At the HSE12s level, orthorhombic Ba₄GaO (barium gallium oxide) (space group Pmn2₁) shows a calculated band gap Eg of 0.00 eV.
At the HSE06 level, Cr2CuC (space group Pmmn) shows a calculated band gap Eg of 0.00 eV.
At the HISS level, MgAg2TiSe4 (space group I-4) shows a calculated band gap Eg of 2.41 eV.
According to HSE06, the (001) surface of BeP2 (space group P21/c) (6.9 Å film) has a calculated band gap Eg of 1.93 eV.